An O atom (bonded to 1 In, 1 Ga and 1 Zn; to 2 In, 1 Ga and 1 Zn without the defect; 2.94 Å from the defect) at an O vacancy (charge +2; the missing O was bonded to 2 In and 2 Zn; nearest metals In at 2.0 Å, Zn at 2.2 Å, Zn at 2.3 Å, Ga at 3.4 Å and Ga at 3.8 Å) in InGaZnO4 (amorphous, low density, 5.24 g/cm³) was studied in r²SCAN (remark: not checked against measurements; a learned potential made the glass; includes a lasting rearrangement of the glass; without the cell's charged background, about 0.2 eV higher per unit of positive charge; with the core hole its sign may differ), where its O 1s BE shift (initial state only) vs. mean O BE of the defect-free film equals -0.28 eV and its O 1s BE shift (initial state only, same atom, defective minus pristine) equals -0.37 eV.